Formula & Symmetry & Functional & Bulk modulus K [GPa] \\
\hline
NaPt6Ge4 & P-6m2, #187 & DFT-r2SCAN & 172 \\